Calculated properties

S7Sn3TeZr in No. 6 was studied in r²SCAN+D3(BJ) (remark: doubtful: it includes the strain energy of another functional's geometry), where its alloy formation enthalpy from the P2/m parent compounds ZrSn3S8 and ZrSn3Te8 equals 8.421 meV per atom.